Simulation summary

WC gives ordered Sn₀.₅Ge₀.₅Te₁.₇₅Se₀.₂₅ in P1 (remark: doubtful: it includes the strain energy of another functional's geometry) an E_mix (ref. SnGeSe₄ and SnGeTe₄, both P-42c) of -9.123 meV/atom. DFT (r2SCAN) gives CrB-type nickel monoboride (uniaxial [010] strain of -3%) a near-Fermi-level density of states (DOS, window half-width ≈ 0.2 eV) of 0.282 states/eV per atom, a mean Fermi speed of 4.623 10⁵ m/s, an elastic strain energy of 9.502 meV/atom and a longitudinal stress in uniaxial tension (+) or compression (−) of -13.29 GPa. rMS-RPBEl gives LiLa2CuO2S2 in P-4m2 an enthalpy of formation of -2.21 eV atom⁻¹. DFT (PBEsol) gives Ti₃MoRu₄ in Pmmm a bulk modulus of 249 GPa.